bixbyite In₂O₃ (Ia3̄), substitutional Mg on the In site adjacent to substitutional Zr on the In site, charge +1, spin 1/2, on the In site with 6 O at a mean 2.18 Å and the In site with 6 O at a mean 2.19 Å, about C1 symmetry, nucleus: In with 5 O at 2.09 to 2.19 Å, 2.58 Å from the atom with the most spin by r2SCAN on HSE06 geometries => NQCC of ¹¹⁵In 134 MHz, atomic spin population (Voronoi partitioning) -0.005 electrons